{"compound": "GaRuO4", "space_group": "I41md", "system": "neutral O vacancy, O-rich", "method": "r2SCAN", "formation energy [eV]": 2.3}
{"compound": "Ti9C2O4", "space_group": "P-3c1", "system": "neutral O vacancy, O-rich", "method": "r2SCAN", "formation energy [eV]": 5.5}
{"compound": "orthorhombic Sc3Se2S", "space_group": "Immm", "system": "neutral Vac_S center, S-rich conditions", "method": "r2SCAN", "formation energy [eV]": 4.7}
{"compound": "tetragonal CdBe4Te5", "space_group": "I-4", "system": "neutral Vac_Cd center, Cd-rich conditions", "method": "r²SCAN+rVV10", "formation energy [eV]": 2.7}